crystal  space group  functional  result
Mg3Pd4In2  R-3m  r2SCAN+rVV10  net magnetic moment μ 0.0 μB/atom
Sc2MoO6  P42/mnm  r2SCAN+U  calculated energy band gap 2.2 eV